Simulation summary

According to PBEsol, LaAlO3 in Imma (at a pressure of 1.5 GPa) has a mean electron mass of 0.62 m_e.
At the PBEsol level, zinc-blende GaN in F-43m shows a mean electron mass of 0.16 m_e. As measured, it has an electron mass of 0.15 m_e (zincblende).